First-principles data

Compound; Space group; System; Functional; Remark; Result
a-InGaZnO (In:Ga:Zn = 3:2:1); -; "Ga atom (bonded to 4 O; 2.79 Å from the defect) at interstitial H (charge +1; as a hydroxyl; nearest metals Ga at 2.4 Å, Zn at 2.5 Å, Ga at 2.8 Å, Zn at 2.9 Å and Ga at 3.1 Å)"; LAK on r2SCAN geometries; "such values missed their lab check; a learned potential made the glass; the sign means little, as η is near 1"; ⁷¹Ga quadrupolar coupling constant C_Q -8.4 MHz
reaction Rh(EtCp)(cod)* + H* → Rh(cod)* + EtCpH* on Rh(100); -; EtCpH: 1-ethylcyclopentadiene, cod: 1,5-cyclooctadiene; optB88-vdW//rev-vdW-DF2; "the same calculation in rev-vdW-DF2 missed its lab check; an adsorbed state has a lower form, perhaps behind a barrier; the program warned about an electronic state; only an estimate, as no saddle converged"; activation barrier with respect to the separately adsorbed reactants 0.88 eV
Si(111) with one Cl on each top Si atom; -; etch step (*Si)3SiCl + Br(g) → (*Si)2SiBrCl + *Si• (Br• breaking the Si-Si back bond), periodic surface cell, 1.15 nm² in area; HSE06-D3(BJ)//r2SCAN+rVV10 with a CCSD(T) cluster correction; "this method missed its lab check on barriers; semilocal DFT tends to lower or remove radicals' barriers"; "intrinsic activation energy (relative to the adsorbed reactant) 1.44 eV; transition-state energy relative to the final state, ETS − EFS 0.71 eV"
bare In0.5Ga0.5As(110); -; "surface As atom (bonded to Ga and 2 In, and to Si of the adsorbate; 0.5 Å below the adsorbate-free surface's top heavy atom) beside reacted Si2Cl6 (split into Cl5Si2 (on As) and Cl (on Ga)), coverage 0.69 per nm²"; HSE06 ΔSCF on r2SCAN+rVV10 geometries; "its lab check passed, but had no case like this; the alloy is an ordered stand-in; other products may be lower"; As 3d5/2 chemical shift referenced to the substrate's own As 3d5/2 line 0.50 eV
GaP (gallium phosphide); -; Ag at the Ga position, most stable configuration of each charge state; HSE06; not checked against measurements; "relaxation volume for q = -1, EF at the VBM 4.4 Å³; defect relaxation volume in charge state -1 at EF = E_CBM 7.7 Å³; change in formation energy per unit tensile biaxial strain in the (001) plane for charge state -1 with the Fermi level at the valence band maximum -28 meV/%; lowest slope of formation energy vs. tensile strain among defect orientations, uniaxial stress along [110], charge -1, Fermi level at the valence band maximum -38 meV/%; max ∂E_form/∂ε for [110] uniaxial stress, tension positive, maximum taken over orientations, charge state q = -1, εF = VBM 11 meV/%"
a-InGaZnO (In:Ga:Zn = 4:2:3); -; "O atom (bonded to 2 In and 1 Ga; 3.18 Å from the defect) at an O vacancy with one H 3.5 Å away (charge -1; as H on metal; the missing O was bonded to 3 In and 1 Zn; the metals nearest to the vacant site are In at 1.9 Å, In at 2.2 Å, In at 2.2 Å, In at 2.4 Å and Zn at 2.9 Å)"; HSE06 on r2SCAN geometries; "such values missed their lab check; a learned potential made the glass; it may ionize in a larger cell; metals trap two of the electrons, and in HSE06 such forms are almost never as stable as charge +1"; C_Q (e²qQ/h) of ¹⁷O 4.30 MHz
amorphous In-Ga-Zn oxide (In:Ga:Zn = 1:4:1); -; Ga atom (bonded to 5 O at 1.84 to 2.12 Å), defect-free, quenched sample 6; r2SCAN; "such values missed their lab check; a learned potential made the glass; the sign means little, as η is near 1"; "⁷¹Ga quadrupolar coupling constant C_Q 16.0 MHz; EFG asymmetry parameter η 0.96"
near-interface H interstitial in Al₂O₃/Si(001); -; depth 7.9 Å into Si measured from interface 2, the lower Si(001) face facing Al₂O₃, 2 Si bonding partners at charge +1, 1 Si at charge -1; HSE06; "one site in one model; a metastable level; this method missed its lab check"; "ε(0/-1) − E_VBM, Si 0.69 eV; trap depth below the Si conduction band, 0/-1 transition 0.43 eV; (0/-1) charge transition level above the a-Al₂O₃ VBM 4.09 eV; conduction band minimum of amorphous Al₂O₃ minus the (0/-1) charge transition level 1.34 eV"
gas-phase protolysis SiH(N(CH3)2)3 + CH3SH → SiH(N(CH3)2)2(SCH3) + HN(CH3)2; -; -; PBE0-D3(BJ)//ωB97X-D3(BJ); "the same calculation in ωB97M-V missed its lab check on activation energies; part of the path wasn't followed, so the barrier may be higher"; H(TS) − H(separated reactants) at 298 K on the singlet (S = 0) surface 57.8 kJ mol⁻¹
interstitial Mo in low-density vitreous SiO₂; -; q = +1, midgap Fermi level, mean over the most stable site in each supercell; r2SCAN+rVV10 on r2SCAN geometries; "not checked against measurements; the glass is a bond-switching model"; "E_sol (ref. bulk Mo) 4.32 eV; insertion energy relative to an isolated Mo atom -1.67 eV"
Ni₂Si (nickel silicide); Pnma; In at the Si position, chemical potentials bounded by the elemental phases or spontaneous vacancy formation, competing compounds not considered; optB86b-vdW on r2SCAN geometries; not checked against measurements; "solution energy of In under Ni-rich conditions, relative to bulk In 0.17 eV; solution energy of In under Si-rich conditions, relative to bulk In 1.78 eV"
adsorbed gold cluster of 5 atoms on clean RuAl(110); -; lowest-energy non-flat-lying structure; PBEsol; -; "min. d(Au–Au), intracluster 2.72 angstrom; shortest bond length to surface Al 2.58 angstrom; sum of the Bader charges of the cluster atoms -1.75 e; cluster net spin magnetic moment from Hirshfeld analysis 0.0 μB; cluster adhesion energy referenced to the unrelaxed gas-phase cluster in its supported shape (positive means bound) 10.59 eV"
CoSi₂ (cobalt silicide); Fm3̄m; He bound to the Si vacancy, He at Si vacancy, 7 Si and 6 Co neighbours, vacancy formation included, He gas and elemental Si references; r2SCAN+rVV10 on rescaled r2SCAN geometries; "not checked against measurements; a site further from the vacancy may bind it more"; "solution energy E_sol excluding zero-point energy 4.45 eV; dissolution energy with r2SCAN zero-point correction 4.57 eV"
CuAl2; I4/mcm; C16 structure, in tension along [100], other stresses relaxed; r2SCAN; -; "lateral strain normal to both the tensile axis and [010] at 1% elongation -0.2 %; lateral strain normal to both the tensile axis and [010] at 2.5% elongation -0.5 %; lateral strain normal to both the tensile axis and [010] at 5% elongation -0.9 %; lateral strain normal to both the tensile axis and [010] at 7.5% elongation -1.2 %; lateral strain normal to both the tensile axis and [010] at 8.1% elongation -1.1 %; lateral strain normal to both the tensile axis and [010] at 8.8% elongation -1.1 %"
Al(C₂H₅)₃I* → Al(C₂H₅)₃* + I*, Al/Cu-terminated η2-CuAl(001), axes b < c < a; -; -; RPBE//rev-vdW-DF2; only an estimate, as no saddle converged; transition-state energy relative to the adsorbed reactant 0.47 eV
oxygen vacancy with incorporated chlorine near the interface between amorphous La₂O₃ and the amorphous SiO₂ beneath it; -; d_int = 1.8 Å (in a-La₂O₃, from interface #1); r2SCAN; "one site in one model; the glass itself may hold the carrier; includes a wider rearrangement of the stack; the same calculation in HSE06 missed its lab check"; (+1/0) charge transition level above the a-La₂O₃ VBM 3.71 eV
Ru(hfac)2(CO)2 adsorbed on Ru(0001) precovered with 3.8 CO per nm²; -; 1.59 nm² cell, hfac: hexafluoroacetylacetonate; optB88-vdW//rev-vdW-DF2; the same calculation in rev-vdW-DF2 missed its lab check on clean surfaces; "E_ads (negative if bound) -3.03 eV; adsorption energy relative to that on the clean surface (positive = destabilized) 0.45 eV"
α-AlF₃(112̄0); -; reaction AlI* + F* + HI(g) → AlI2* + HF(g) at a top Al atom (originally bonded to 5 F), periodic surface cell, 1.39 nm² in area; rev-vdW-DF2//r2SCAN+rVV10; "not checked against measurements; a state may be metastable"; ΔE_rxn for the ligand-uptake step 0.95 eV
Ru₂Al₃ intermetallic; I4/mmm; N at a vacancy of Ru near Ru on Al's site, replacing one 2a Al atom; r2SCAN; -; off-site displacement of N relative to the nearest Ru site of the defect-free lattice 1.31 angstrom
a single Mo adatom on bare IrO2(110); -; unreacted with the surface; r2SCAN+rVV10; "this method missed its lab check; may include a change of the surface itself; rests on an intact structure that is metastable against reacting with the surface; the thin slab distorts"; adatom binding energy Eb, free-atom reference (positive = bound) 5.07 eV
ZrO₂ (Pca2₁) doped with Sn at 6.25% of the cation sublattice; -; lattice-matched to the polar phase's (001) plane under -2% biaxial strain, own minimum-energy orientation, cation disorder from a single Zr₃₀Sn₂O₆₄ SQS; r2SCAN+rVV10; not checked against measurements; computed band gap (counting any defect levels) 4.2 eV
BCl₃ on clean Cu(110); -; molecular adsorption, coverage 0.93 nm⁻²; vdW-DF2; the same calculation in r2SCAN+rVV10 missed its lab check; adsorption energy E_ads (negative = exothermic) -0.19 eV
Re; P6₃/mmc; cleavage along the (101̄0) plane, interlayer spacing 1.59 Å at the cleavage plane; r2SCAN; "not checked against measurements; in r2SCAN the structure is unstable, or nearly so, even before it's strained"; "Griffith work of fracture after relaxation in a 1×1 in-plane cell (both fracture surfaces together) 6.25 J/m2; unrelaxed work of separation (both surfaces combined) 6.52 J/m2; σ_max of the rigid traction–separation curve 42.0 GPa; opening δ at σ_max 0.45 angstrom; rigid separation energy per cut bond 0.83 eV"
monoclinic HfO₂; -; interstitial H neighboring W at the Hf position, total spin moment of 2 μB in the +1 charge state and 1 μB in the 0 charge state, with a metastable structure in the +1 charge state; DD-r2SCAN; -; "configuration coordinate displacement ΔQ for the +1/0 transition 4.53 amu^½ Å; maximum atomic displacement between charge states +1 and 0 1.18 angstrom"
a-InGaZnO (In:Ga:Zn = 1:2:1); -; "Zn atom (neighbours O at 2.01, 2.02, 2.03 and 2.07 Å; nearest metal Ga at 2.73 Å; 2.53 Å from the defect) at an O vacancy holding one H (charge 0; as H on metal; the missing O was bonded to 2 Ga and 1 Zn; nearest metals Ga at 1.7 Å, Ga at 1.9 Å, Zn at 2.6 Å, Ga at 3.0 Å and Ga at 3.2 Å)"; HSE06 on r2SCAN geometries; "a learned potential made the glass; it may ionize in a larger cell; this form is never the stable one in HSE06"; "atomic s spin population ρs in the PAW sphere 0.022 electrons; p-projected spin density integrated over the atomic PAW sphere 0.022 electrons; net spin of d character in the atom's projector augmented-wave sphere 0.016 electrons"
WO₃ (tungsten oxide); P2₁/c; Mn at the W position; r2SCAN; this charge state isn't settled; "minimum Mn–O interatomic distance in charge state +1 1.78 angstrom; magnitude of the Mn displacement from its lattice site for defect charge +1 0.53 angstrom"
α-Al₂O₃; -; Y at the Al position neighboring C at the O position, charge +1, spin 1/2, about C1 symmetry, nucleus: Y with 6 O at 2.06 to 3.06 Å and 1 C at 2.49 Å, part of the defect, 2.49 Å from the atom with the most spin; HSE06; a lower, rearranged state exists; "spin-up minus spin-down electron count in the atom's Voronoi cell 0.042 electrons; s contribution to the site's PAW-sphere spin magnetisation 0.004 electrons; p-projected spin magnetization within the atom's PAW sphere 0.025 electrons; d contribution to the site's PAW-sphere spin magnetisation 0.040 electrons; f-electron spin density integrated over the atomic PAW sphere 0.007 electrons"
Al7BN8; Cm; Co on B's site, an ordered alloy; r2SCAN; -; "minimum Co–N interatomic distance in charge state 0 1.95 angstrom; magnitude of the Co displacement from its lattice site for defect charge 0 0.08 angstrom; minimum Co–N interatomic distance in charge state -1 2.02 angstrom; magnitude of the Co displacement from its lattice site for defect charge -1 0.07 angstrom; minimum Co–N interatomic distance in charge state -2 2.09 angstrom; magnitude of the Co displacement from its lattice site for defect charge -2 0.16 angstrom"
gaseous Rh(PH2)Cl2; -; -; ωB97M-V//ωB97X-D3(BJ); -; ground-state spin degeneracy 2S+1 3
amorphous-phase CaMgSi₂O₆; -; one Ar atom, at one cell's bottleneck, in a ring of 1 Ca, 2 Mg, 3 Si and 6 O atoms, centred 1.53 Å from the nearest atom of the undisturbed glass, closest contact Ar to O 2.50 Å, at the transition state; r2SCAN+rVV10; "a learned potential made the glass; bonds of the glass change"; "maximum guest harmonic frequency in the frozen-host approximation 310 cm-1; 2nd highest harmonic frequency from the guest-only partial Hessian 180 cm-1"
gaseous Co(NO); -; name: nitrosylcobalt; r2SCAN-D4//ωB97X-D3(BJ); "not checked against measurements; a ground state's spin is unsure; lacks the spin-orbit correction"; EA_v 1.31 eV
MgO (magnesium oxide); -; interstitial C, defects of charge +4 at 1 × 10²⁰ cm⁻³, no scattering by free electrons or holes; r2SCAN + T-matrix and Boltzmann transport; "this method missed its lab check on dopants that give free carriers; the defect's scattering is probably a little low"; "phonon thermal conductivity kph at 300 K for a Casimir length of 20 nm 13.2 W/(m·K); phonon thermal conductivity kph at 300 K for a Casimir length of 100 nm 19.1 W/(m·K); phonon thermal conductivity kph at 300 K for a Casimir length of 1000 nm 25.5 W/(m·K)"